r2SCAN+U predicts that monoclinic Ba4 Mg1 O12 U3 [C2/m] has a depth of the opposite-spin VBM below the overall VBM of 2.56 eV and an onset of opposite-spin states above the bottom of the conduction band of 0.35 eV. r2SCAN+rVV10 predicts that Rb4CeY3Te8 [R-3m] has a depth of the opposite-spin VBM below the overall VBM of 0.71 eV and an onset of opposite-spin states above the bottom of the conduction band of 0.03 eV. r2SCAN+U gives monoclinic Np1 O6 Tl1 V1 [C2] a depth of the opposite-spin VBM below the overall VBM of 0.05 eV and an onset of opposite-spin states above the bottom of the conduction band of 0.46 eV. r2SCAN+U+rVV10 gives monoclinic Cl6 Cs2 Mn1 Tl2 [C2/m] a depth of the opposite-spin VBM below the overall VBM of 0.48 eV and an onset of opposite-spin states above the bottom of the conduction band of 0.01 eV.